| Compound | Symmetry | Functional | Result | measured |
|---|---|---|---|---|
| Ta2BC | Pmmn | r2SCAN | density ρ 14.25 g/cm³; atomization energy per atom 8.21 eV atom⁻¹; DOS at E_F 0.20 per eV per atom | - |
| MgSbAsO6 | P312 | r2SCAN | density ρ 5.40 g/cm³; formation energy with respect to competing phases 58 meV atom⁻¹; atomization energy per atom 4.49 eV atom⁻¹ | - |
| nickel orthosilicate | Cmmm | r²SCAN+U | density ρ 5.10 g/cm³; formation energy with respect to competing phases 86 meV atom⁻¹ | Ni2SiO4 (olivine, Pnma): density = 4.917 g/cm³ (298 K, X-ray diffraction) |
| pyrite-type SiO2 | Pa-3 | PBE | density ρ 4.42 g/cm³; formation energy with respect to competing phases 575 meV atom⁻¹; atomization energy per atom 5.81 eV atom⁻¹ | SiO2 (amorphous, fused quartz fiber): density = 2.2 g/cm³; SiO2 (phase not stated): cohesive energy = 6.43 eV per atom (heats of formation) |